- PdCoO2(0001) (R-3m) on magnesium bismuthate (101) (P42/mnm): r2SCAN+rVV10 minimum distance across the interface d_min 1.95 Å, interface dipole potential -1.75 eV
- Pm-3m Ni3Si(100) on Fm-3m MgS(100): r2SCAN+rVV10 minimum distance across the interface d_min 2.26 Å, interface dipole potential 2.07 eV
- gold(110) (Fm-3m) on lanthanum rhodate (001) (Pnma): r2SCAN+rVV10 minimum distance across the interface d_min 2.09 Å, interface dipole potential 0.472 eV
- pentatitanium trisilicide (10-10) (P63/mcm) on lithium antimonide (110) (Fm-3m): r2SCAN+rVV10 minimum distance across the interface d_min 2.51 Å, interface dipole potential -0.125 eV
- molybdenum phosphide (10-11) (P-6m2) on alumina(0001) (R-3c): r2SCAN+rVV10 minimum distance across the interface d_min 2.40 Å, interface dipole potential 0.440 eV
- platinum(110) (Fm-3m) on strontium pyrotantalate (010) (Cmcm): r2SCAN+rVV10 minimum distance across the interface d_min 2.22 Å, interface dipole potential 1.70 eV
- I41/amd Mo2N(001) on Ia-3 Sc2O3(100): r2SCAN+rVV10 minimum distance across the interface d_min 1.96 Å, interface dipole potential 1.46 eV
- cobalt(0001) (P63/mmc) on gallium oxide (0001) (R-3c): r2SCAN+rVV10 minimum distance across the interface d_min 2.50 Å, interface dipole potential 0.0282 eV
- tantalum nitride (10-11) (P-62m) on calcium zirconate (100) (Pnma): r2SCAN+rVV10 minimum distance across the interface d_min 1.92 Å, interface dipole potential 0.842 eV
- nickel germanide (001) (Pnma) on zinc sulfide (100) (F-43m): r2SCAN+rVV10 minimum distance across the interface d_min 2.42 Å, interface dipole potential 0.0339 eV
- titanium nitride (100) (Fm-3m) on sodium bromide (100) (Fm-3m): r2SCAN+rVV10 minimum distance across the interface d_min 3.14 Å, interface dipole potential 0.664 eV
- Fm-3m Ir(100) on P63mc ZnO(11-20): r2SCAN+rVV10 minimum distance across the interface d_min 2.15 Å, interface dipole potential 0.997 eV
- vanadium(110) (Im-3m) on gallium antimonide (110) (F-43m): r2SCAN+rVV10 minimum distance across the interface d_min 2.51 Å, interface dipole potential 0.597 eV
- I4/mmm In(101) on P63/mmc CuAlO2(10-10): r2SCAN+rVV10 minimum distance across the interface d_min 2.60 Å, interface dipole potential 0.264 eV